* orthorhombic Nb2Pd in No. 69, -1% equibiaxial strain in (100): hybrid DFT (HSE06) wavenumber of the lowest-lying optical phonon at the Brillouin zone centre (negative if imaginary) 92.42 1/cm